Simulation summary

- ordered Cd0.4Zn0.6S0.8Se0.2 (I-4m2): DFT (r2SCAN) electron band mass 0.17 m₀
- Cs3AgAuCl2Br3 (I4mm): DFT (PBEsol) electron band mass 0.37 m₀
- KMgPCl6 (P312): LMBJ electron band mass 3.93 m₀
- Rb2SeF4Br2 (I4/mmm): DFT-LDA (remark: doubtful) electron band mass 0.42 m₀
- YScAlN3 (P3m1), [0001] axis strained uniaxially by +2%: vdW-DF-cx electron band mass 0.27 m₀
- NaAuBaTeSe (P2): DFT (r2SCAN) electron band mass 0.46 m₀
- Li2SiTe3 (Cc): TASK (remark: doubtful) electron band mass 1.32 m₀
- K2Li2ThO4 (C2/m): DFT (r2SCAN) electron band mass 0.58 m₀
- kesterite copper cadmium germanium sulfide: DFT (r2SCAN) electron band mass 0.14 m₀
- FeAsF6 (R-3): DFT (r2SCAN) (remark: not the ground state) electron band mass 1.94 m₀
- InGaAlP3 (P3m1): DFT (PBEsol) electron band mass 0.13 m₀
- Mg3BeO4 (P63mc): mBEEF electron band mass 0.44 m₀